[DFT-r2SCAN] monoclinic Ag₂CO₃ (remark: without LO-TO splitting): highest phonon wavenumber at q = 0 (without LO–TO splitting) = 1515 cm^-1